Computed values

non-crystalline InGaZnO4, Zn atom (bonded to 4 O at 1.95 to 2.10 Å), pristine structure from quench run 2
functional: r²SCAN
remark: such values missed their lab check; a learned potential made the glass
⁶⁷Zn quadrupolar coupling constant C_Q: 20.0 MHz
η (EFG): 0.48

HfF4 in the amorphous phase, reaction HfCl2* + F* + HCl(g) → HfCl3* + HF(g) at a top Hf atom (originally bonded to 6 F), 1.39 nm² surface cell
functional: r2SCAN+rVV10
remark: not checked against measurements; a state may be metastable; one site of one small amorphous model
reaction energy for uptake of the ligand: 0.43 eV

an extra Ru atom in amorphous GeSe2, charge -1, mean over cells' lowest sites
functional: r²SCAN
remark: a learned potential made the glass; the guest binds to a flaw of the glass in some cells; an electronic state is unsure
q_Bader(Ru): 0.17 e
net magnetic moment (spin): 1 Bohr magnetons

BF3 adsorbed on amorphous Al2O3 with 7.2 F per nm², coverage 0.90 per nm², intact
functional: RPBE-D3//r2SCAN+rVV10
remark: not checked against measurements; one small patch, and a learned potential made the glass; the surface is metastable, as it has a lower form; a bond of the surface opens
binding energy to the surface (negative if bound): -1.02 eV

(101)-oriented α-cristobalite SiO2 with a single-silanol surface concentration of 4.9 × 10¹⁴ cm⁻², Si atom (in C6H18N3Si; bonded to 3 N, and to O of the surface) of the adsorbed product of the step O-H* + SiH(NMe2)3 → O-Si(NMe2)3* + H2, θ = 0.61 nm⁻²
functional: PBEsol ΔSCF on r2SCAN+rVV10 geometries
remark: its lab check passed, but had no case like this; the product may have lower forms
binding energy Eb of the silicon 2p3/2 level with respect to the vacuum level of the surface without adsorbates (calibrated to one measured line): 106.89 eV
Si 2p3/2 core-level shift with respect to the substrate line: -1.51 eV

aqueous SiH2(OH)-GeH3 + HF2⁻ reaction (Si–Ge cleavage, SiGe cluster model), associative pathway, 3 additional explicit waters, etchant concentration 1 mol/L
functional: ωB97M-V/SMD//B3LYP-D4
remark: this method missed its lab check; ωB97M-V's barriers for Ge and SiGe are far above those from measured etch rates
gas-phase electronic energy component of the Gibbs free energy of activation at 25 °C: -29.3 kJ/mol
ΔΔG‡_solv (continuum model, 25 °C): 30.0 kJ/mol
zero-point correction to the Gibbs free energy barrier at 25 °C: -0.3 kJ/mol
finite-temperature enthalpy correction to the Gibbs free energy barrier (without ZPVE) at 25 °C: 0.3 kJ/mol
−TΔS contribution to ΔG‡ at 25 °C: 49.6 kJ/mol

interstitial H near the interface of amorphous Al2O3 on β-Ga2O3(-201), 0.0 Å into the β-Ga2O3 from interface 2, bonded to 1 O at charge +1, bonded to 1 Ga at charge -1
functional: r²SCAN
remark: one site in one model; the H stays a proton, with its electrons on the stack's own atoms; its depth differs with its charge; the same calculation in HSE06 missed its lab check
effective correlation energy U_eff at charge state 0: -2.20 eV

gas-phase DI channel e⁻ + GeF(OH) → 2e⁻ + Ge(OH)⁺ + F
functional: CCSD(T)//ωB97X-D3(BJ)
remark: not checked against measurements
thermodynamic threshold (T = 0 K): 12.56 eV

8-cation-layer free-standing (100) slab of NaCl-type MgO (Fm-3m), both faces substituted, each with 2 × (NH instead of O) per 35 Å², 2×2 cell
functional: one-shot HSE06 on r2SCAN+rVV10 orbitals and geometries
remark: this method missed its lab check; sensitive to the arrangement of H; the k-mesh can miss a band edge
bulk-referenced ionization potential (average of the two surfaces): 5.98 eV

fivefold-coordinated site on the α-AlF3 (01-12) surface, reaction Al(C2H5)* + F* + C2H6(g) → Al(C2H5)2* + HF(g) at a top Al atom (originally bonded to 5 F), 1.92 nm² surface cell
functional: RPBE//r2SCAN+rVV10
remark: not checked against measurements; a state may be metastable
reaction energy for uptake of the ligand: 3.12 eV

gas-phase reaction ZrMe4 + H2S → ZrMe3(SH) + CH4
functional: PBE0-D3(BJ)
remark: not checked against measurements
ΔH(298 K) of reaction: -144.0 kJ/mol
ΔS_rxn at 298 K and 1 bar: 10 J/(mol K)

clean cobalt (0001) surface, ordered monolayer of the carboxylic acid C5H10O2 (R-COOH → RCOO* + ½ H2, R = butyl), surface density 5.44 molecules per nm², 2 in each cell
functional: BEEF-vdW on rev-vdW-DF2 geometries
remark: not checked against measurements
monolayer formation energy per molecule from the uncoated substrate and the vapor (negative values favorable): -0.84 eV
substrate workfunction (WF) before SAM deposition: 5.14 eV

layered h-AlN (constrained flat) with 8.33% Y on the cation sublattice and the dopants restricted to every other c-plane, supercell of Al44Y4N48, σij = 0 for all components
functional: HSE06 on r2SCAN+rVV10 geometries
remark: this method missed its lab check
calculated band gap (counting any defect levels): 3.90 eV

gas-phase release of a singly charged hydrogen cation from HfH2⁺ to form HfH
functional: ωB97M-V//ωB97X-D3(BJ)
remark: not checked against measurements
ΔE_diss(0 K): 9.27 eV

H⁻ formation from gaseous FeH2(CO) by electron-induced ion-pair dissociation, leaving FeH(CO)⁺
functional: ωB97M-V//ωB97X-D3(BJ)
remark: not checked against measurements; a ground state's spin is unsure
thermodynamic threshold (T = 0 K): 8.85 eV

O/Ir(100) (fcc Ir) at 4.2 O atoms/nm² after random deposition and annealing, 2-sample average, 118 Å² lateral cell
functional: r²SCAN
mean Ir-O bond length between added atoms and substrate: 1.91 Å

m-hafnium(IV) oxide, native oxygen interstitial, net magnetization 1 μB (q = +1), 0 μB (q = 0)
functional: HISS
remark: the host also self-traps holes; such values missed their lab check
vertical hole photoionization energy of the defect in charge state +1: 3.28 eV

a free-standing (001) film of 4 cation layers cut from tetragonal (P42/nmc) Hf0.5Zr0.5O2, indexed on a 3.6 × 3.6 × 5.2 Å cell, Hf and Zr in alternate planes, in-plane lattice relaxed, with areas as cut, bare
functional: HSE06 on r2SCAN+rVV10 geometries
remark: not checked against measurements; the film left that phase as it relaxed, and what it became depends on the search
surface excess energy per unit area relative to the parent crystal, averaged over both sides: 0.773 J/m2
energy with respect to the bulk monoclinic (P21/c) phase: 433.4 meV per cation
absolute vacuum-level difference between the two surfaces: 0.00 eV

bare Cu(111), tricarbonyl(trimethylenemethane)ruthenium adsorbed on a full inhibitor layer of iodoethane (bound by EtI → C2H5* + I*; 2.7 per nm²), 1.48 nm² cell
functional: optB88-vdW//r2SCAN+rVV10
remark: not checked against measurements
energy of molecular adsorption, with negative values meaning bound: -0.53 eV

CHOH(a) → CH(a) + OH(a), Al3Sc(111), Al/Sc termination
functional: RPBE//rev-vdW-DF2
remark: not checked against measurements
reaction energy E_rxn, non-interacting separate adsorbates: -1.16 eV

HfAl in Cmcm, stoichiometric crystal
functional: PBEsol + transition-state theory with r2SCAN vibrations
remark: the same calculation in r2SCAN missed its lab check on diffusion in compounds; a lower path may exist
activation energy for net-transport (not tracer) diffusion of Al along the a axis at 300 °C: 3.29 eV
log₁₀(Da / cm² s⁻¹) for net Al transport at 100 °C (non-tracer): -44.9
log₁₀(Da / cm² s⁻¹) for net Al transport at 300 °C (non-tracer): -29.4
log₁₀(Da / cm² s⁻¹) for net Al transport at 400 °C (non-tracer): -25.1

Al(CH3)I2* → Al(CH3)I* + I* on Mo(110)
functional: rev-vdW-DF2
remark: this method puts whole depositions too far uphill; a bond is so stretched that an adsorbate may be little more than its pieces; a pose with a barely broken bond is lower; an adsorbate has partly split
reaction energy E_rxn, non-interacting separate adsorbates: -0.18 eV

β-Si3N4(0001) with 6.0 Cl and 6.0 NH per nm², band of the N-H stretch of weakly hydrogen-bonded NH bonded to two Si (9 modes per cell), cell area 1.5 nm²
functional: r2SCAN+rVV10
remark: such values missed their lab check in r2SCAN+rVV10
intensity-weighted mean harmonic frequency: 3519 cm⁻¹
harmonic band position after H → D exchange: 2571 cm⁻¹

(001)-oriented ferroelectric PbTiO3 film (P4mm) sandwiched between short-circuited rhodium-terminated RhAl(001) electrodes, 16 cation planes thick, ending in TiO2 below and PbO above, CsCl-type RhAl strained to fit the film, abrupt single-domain model, polarized toward the top interface
functional: TASK on r2SCAN+rVV10 geometries
remark: the same calculation in HSE06 missed its lab check; the electrode is strained by up to 7.8%
electron injection barrier at the electrode from which the polarization points away: 1.22 eV
electron Schottky barrier height with polarization pointing toward the interface: 0.81 eV
Φp (P pointing away from the interface): 1.32 eV
hole injection barrier at the electrode to which the polarization points: 1.72 eV